At the PBEsol ΔSCF on r2SCAN+rVV10 geometries level, an O atom (in C3H5O2; bonded to C) of reacted EtCOOH (split into C3H5O2 (on Si) and H (on O)) on dried non-crystalline SiO2 with strained, surface-exposed Si and free OH at an areal density of 1.4 nm⁻² (surface concentration Γ = 0.69 nm⁻²) (remark: its lab check passed, but had no case like this; one small patch, and a learned potential made the glass; the surface is metastable, as it has a lower form; other products may be lower) shows an O 1s core ionization energy (relative to the vacuum level of the surface with no adsorbate, calibrated using one experimental peak) of 538.04 eV and an O 1s core-level shift with respect to the substrate line of -0.13 eV.
According to r2SCAN-D4//ωB97X-D3(BJ), the gas-phase dissociation SiMe3(NCO) → SiMe2(NCO) + CH3 (remark: not checked against measurements) has an energy required to break the bond at T = 0 K of 3.65 eV.
According to transition-state theory on HSE06-D3(BJ)//r2SCAN+rVV10, the reaction C3H9OSi* + H* → C3H10OSi at a full inhibitor layer of (dimethylamino)trimethylsilane (bound by SiMe3(NMe2) + H* → SiC3H9* + C2H7N; 3.0 per nm²) on hydroxylated monoclinic ZrO2(-111), with 4.5 bridging OH per nm² (1.33 nm² cell) (remark: r2SCAN+rVV10 missed its lab check on layers' densities and losses; the loss may only thin the layer) has a log₁₀ of the net reaction rate per surface site (s⁻¹) at 150 °C, side reactions ignored of -6.3, a log₁₀ of the net reaction rate per surface site (s⁻¹) at 250 °C, side reactions ignored of -1.6, a log₁₀ of the net reaction rate per surface site (s⁻¹) at 350 °C, side reactions ignored of 1.6 and a log₁₀ of the net reaction rate per surface site (s⁻¹) at 450 °C, side reactions ignored of 3.9.
According to CCSD(T)//ωB97X-D3(BJ), gaseous PbO2 (name: lead dioxide) (remark: not checked against measurements) has an IE_v of 10.79 eV, an adiabatic ionization potential with rearrangement of the cation of 7.62 eV, a vertical EA of 1.00 eV, an adiabatic electron affinity of 2.14 eV and a vertical electron detachment energy of the anion of 3.16 eV.
According to transition-state theory on HSE06-D3(BJ)//r2SCAN+rVV10, the reaction N-AlMe(OiPr)* + NH3 → N-Al(NH2)(OiPr)* + CH4 (co-reactant's ligand exchange; following N-H* + AlMe2(OiPr) → N-AlMe(OiPr)* + CH4; the grafted Al is bonded to one N and one NH2 of the surface) on AlN(10-10) fully covered by NH2 on the top Al sites and H on the top N sites, one per site (surface supercell of 0.93 nm²) (remark: r2SCAN+rVV10 missed its lab check on barriers; a lower path may exist) has a lg(k/s⁻¹), adsorbed state → TS, at 300 °C of -5.5 and a lg(k/s⁻¹), adsorbed state → TS, at 400 °C of -2.7.
According to r2SCAN-D4//ωB97X-D3(BJ), the gas-phase ion-pair formation e⁻ + HfCp2(OMe) → HfCp(OMe)⁺ + Cp⁻ + e⁻ (remark: not checked against measurements) has a thermodynamic energy threshold E_thr at 0 K of 8.45 eV.
At the r2SCAN + T-matrix and Boltzmann transport level, V_O in cassiterite (SnO2) (charge state +2, free-carrier scattering neglected, directionally averaged) (remark: this method missed its lab check on dopants that give free carriers; the defect's scattering is probably a little low; a lower structure may have been missed; this charge state may not be the stable one) shows a defect density required to reduce the lattice thermal conductivity by 10% at room temperature of 2.5e+19 per cm³ and a defect density required to reduce the lattice thermal conductivity by 50% at room temperature of 3.3e+20 per cm³.
At the HSE06 ΔSCF on r2SCAN+rVV10 geometries level, a C atom (in C6H6N; bonded to H and 2 C; one of 5 alike) of the adsorbed product of the step OH* + aniline → NHPh* + H2O on hydroxylated β-Ga2O3(010) surface with 5.8 terminal and 5.8 bridging OH groups per nm² (surface concentration Γ = 0.73 nm⁻²) (remark: not checked against measurements; the product may have lower forms) shows a core-level C 1s binding-energy shift (relative to C bonded to H and 2 C in gaseous aniline, 1.39 and 1.40 Å from its heavy neighbours) of -1.14 eV.
At the PBE0-D3(BJ)//ωB97X-D3(BJ) level, gaseous RhF6 (name: rhodium hexafluoride) (remark: the doublet is spin-contaminated, so the true gap may differ much) shows an E_el(doublet) − E_el(quartet) of 0.46 eV.
According to harmonic transition-state theory on optB88-vdW//rev-vdW-DF2, the surface reaction SiH2N(C(CH3)(NCH(CH3)2))(CH(CH3)2)(ads) → SiHN(C(CH3)(NCH(CH3)2))(CH(CH3)2)(ads) + H(ads) on NiSi(111) with Ni/Si termination (remark: the same calculation in rev-vdW-DF2 missed its lab check on barriers; the surface itself rearranges) has a log10 k_f(200 °C) in s⁻¹ of 9.4, a log10 k_f(300 °C) in s⁻¹ of 9.9, a log10 k_f(400 °C) in s⁻¹ of 10.3 and a log10 of the reverse reaction rate per site in s⁻¹ at unit coverages and 300 °C of 6.4.
At the CCSD(T)//ωB97X-D3(BJ) level, dissociative electron ionisation of an isolated AlH2(CF3) molecule into AlH2⁺, neutral CF3 and 2 outgoing electrons (remark: not checked against measurements) shows a thermodynamic energy threshold E_thr at 0 K of 10.52 eV.
At the RPBE level, Al substituting for Ti at the (011) twin boundary in C54 TiSi2 (one solute atom per 1.13 nm², with a the shortest axis and c the longest) (remark: not checked against measurements; the fracture surfaces are metastable) shows a Rice-Wang change in work of separation per solute atom, solute at its most stable site on either fracture surface (negative if embrittling) of -1.82 eV.
According to ωB97M-V, the gas-phase reaction SnI4 + NH3 → SnI3(NH2) + HI (remark: not checked against measurements; the saddle lies below the separated products; the barrier from the reactants' complex may be much higher) has a single-step enthalpy barrier at 298 K from separated reactants of 85.1 kJ/mol, a one-step Gibbs free energy barrier at 298 K and 1 bar relative to the separated reactants of 124 kJ/mol, a one-step Gibbs free energy barrier at 500 K and 1 bar relative to the separated reactants of 151 kJ/mol, a one-step Gibbs free energy barrier at 700 K and 1 bar relative to the separated reactants of 178 kJ/mol and a ΔS_act at 298 K, 1 bar (one step, reactants at infinite separation) of -129 J/(mol K).
At the r2SCAN on r2SCAN+rVV10 geometries level, an O atom (in C5H14AlO; bonded to H, C and Al; donating an H bond to O) of reacted AlMe2(OiPr) (turned into C5H14AlO (with H from the slab, on O)) on TiN(111) covered by 2/3 ML O + 1/3 ML OH, both on the N sites that continue the bulk lattice (surface concentration Γ = 1.08 nm⁻²) (remark: an idealized termination; other products may be lower) shows a ground-state Bader charge of O of -1.36 e.
At the r2SCAN+rVV10 level, niobium and nitrogen co-doped monoclinic HfO2 (P21/c) with cation-site and anion-site dopant fractions of 3.12% and 1.56% respectively (fully relaxed, single Hf31NbO63N SQS) (remark: not checked against measurements) shows a shortest lattice parameter of the pseudocubic cell of 5.087 angstrom, a middle pseudocubic lattice parameter of 5.178 angstrom and a longest pseudocubic lattice parameter of 5.264 angstrom.
At the r2SCAN meta-GGA level, Al2O3 (R-3c) (corundum-type, uniaxial strain ⊥ (11-20), laterally clamped) (remark: past the first instability in r2SCAN) shows a minimum phonon frequency over q-points commensurate with a small supercell at a tensile strain of 15% (excluding acoustic modes at Γ, imaginary given as negative) of -4.86 THz.
According to transition-state theory on rev-vdW-DF2//r2SCAN+rVV10, the reaction Hf(MeCp)2Me(OMe) → C14H19HfO* + H* (by C-H scission; Hf(MeCp)2Me(OMe) = methoxo(methyl)bis(methylcyclopentadienyl)hafnium) at a full inhibitor layer of 3-hexyne (bound by hexyne → C6H9* + ½ H2; 3.2 per nm²) on bare Ru(0001) (1.57 nm² cell, gas at 10 Pa) (remark: not checked against measurements; a product has no bond to the surface, and might desorb; with estimated vibrations) has a log10 of the back-reaction rate constant in s⁻¹ at 250 °C of 4.4.
According to ωB97M-V//ωB97X-D3(BJ), gaseous CH3CH2CH2CH2PO2OH (remark: not checked against measurements) has an adiabatic ionization potential with rearrangement of the cation of 7.35 eV.
At the transition-state theory on rev-vdW-DF2//r2SCAN+rVV10 level, the reaction N-H* + Si(nBu)(OH)3 → N-Si(nBu)(OH)2* + H2O (Si(nBu)(OH)3 = butyltrihydroxysilane) on amorphous Si3N4 with 4.3 NH2 and 4.3 NH per nm² (1.16 nm² cell, gas at 10 Pa) (remark: this method missed its lab check on sticking probabilities; its edge-sharing tetrahedra may be unusually reactive; one patch of a glass that a learned potential made; the slab has a lower form; with estimated vibrations) shows a log₁₀ of the net reaction rate per surface site (s⁻¹) at 150 °C, side reactions ignored of -6.8, a log₁₀ of the net reaction rate per surface site (s⁻¹) at 250 °C, side reactions ignored of -6.2, a log₁₀ of the net reaction rate per surface site (s⁻¹) at 350 °C, side reactions ignored of -5.8 and a log₁₀ of the net reaction rate per surface site (s⁻¹) at 450 °C, side reactions ignored of -5.6.
At the HSE06 hybrid DFT level, Ca- and Ta-codoped o-ZrO2 (Pca2₁), Ca at 3.12% and Ta at 6.25% of the cation sublattice (fully relaxed, single Zr29Ta2CaO64 SQS) (remark: not checked against measurements) shows an ε_∞ (mean) of 4.68.
According to transition-state theory on r2SCAN+rVV10, the reaction [C2H3O2]* + Ru(tmm)(CO)3 → [C2H3O2]Ru(tmm)(CO)2* + CO (Ru(tmm)(CO)3 = tricarbonyl(trimethylenemethane)ruthenium) at a full inhibitor layer of acetic acid (bound by AcOH + OH* → C2H3O2* + H2O; 5.7 per nm²) on model of the native oxide film on cobalt, wurtzite CoO(0001) with bridging OH at a surface density of 5.7 nm⁻² (in-plane cell area 1.40 nm², pressure of the gas 10 Pa) (remark: not checked against measurements; an unconfirmed saddle; with estimated vibrations) has a k_B T² d ln k/dT for the reaction from the adsorbed state at 250 °C of 2.17 eV, a log10 of the forward prefactor in s⁻¹ at 250 °C, with the adsorbed state as the initial state of 13.0, a log k (base 10, k in s⁻¹) for the surface reaction from the adsorbed state at 250 °C of -7.9, a log10 of the back-reaction rate constant in s⁻¹ at 250 °C of 7.2 and a log10 of the reactive sticking coefficient at 250 °C of -22.5.
According to r2SCAN on HSE06 geometries, Ge on Ga's site next to a vacancy of Ga in wurtzite GaN (P63mc) (charge 0, spin 1, about C1 symmetry, nucleus: N with 3 Ga at 1.92 to 1.93 Å, 3.6 Å from the atom with the most spin) has a ¹⁴N nuclear quadrupole coupling constant of 3.52 MHz and a Voronoi spin population of the atom of 0.774 electrons.
At the r2SCAN meta-GGA level, interstitial H in amorphous In-Ga-Zn oxide (In:Ga:Zn = 3:1:1) (charge -1, with H bonded to Ga at 1.67 Å, In at 1.79 Å, and 2.35 Å from the nearest O) (remark: a learned potential made the glass; this method's wavenumbers just missed their lab check) shows a maximum harmonic vibrational wavenumber of H of 2007 cm^-1 and a Bader charge of H of -0.46 e.
At the RPBE ΔSCF on r2SCAN+rVV10 geometries level, an Al atom (bonded to 3 N) of gaseous tris(diethylamido)aluminium (Al(NEt2)3) (single molecule in vacuum) (remark: its lab check passed, but lacked some of these elements) shows an Al 2p3/2 binding energy shift relative to Al bonded to 3 Cl in gas-phase AlCl3 of -3.99 eV.